DFT results

We ran r2SCAN meta-GGA on IrAl (#62) and found that its average volume per atom is 14.5 Å³/atom.
We ran r2SCAN meta-GGA on LiGaMo2O8 (#2) (-3.6% biaxial strain in the (010) plane, other dimensions held) and found that its energy difference ΔE with respect to the unstrained lattice is 16.80 meV per atom and its mean in-plane normal stress in the tension-positive convention is -5.990 GPa.
When a sheet of TaWS4 is calculated with DFT (PBE), the WF is 5.84 eV.
We ran DFT (PBE) on Mo2RuCo (#123) and found that its average volume per atom is 13.9 Å³/atom.
We ran r2SCAN meta-GGA on NbWS2Te2 (#156) (-0.5% uniaxial strain along [1-100]) and found that its density of states N(E) averaged over approximately EF ± 0.2 eV is 0.608 states/eV per atom.
We ran DFT (PBEsol) on Ni2Au2In3Sn3 (P3m1) (+0.8% biaxial strain in the (10-10) plane) and found that its c is 13.11 angstrom, its density ρ is 9.744 g/cm3, its average nearest-neighbor distance ⟨dNN⟩ is 2.634 angstrom, its shortest Au–X distance (X in the first shell) is 2.612 angstrom, its largest Au–ligand distance in the first coordination shell is 3.055 angstrom and its strain component in the direction normal to (10-10) is -0.809 %.
We ran DFT (PBE) on a sheet of MgCdCl4 and found that its calculated E_gap is 4.32 eV.
When BiGe2SbSe5 (#156) is calculated with HSE06 hybrid DFT, the calculated Eg^dir is 0.557 eV.